Simulation summary

DFT (r2SCAN) predicts that monoclinic GaRuO4 [P2/c, no. 13] has a heat of formation of -1.45 eV/atom.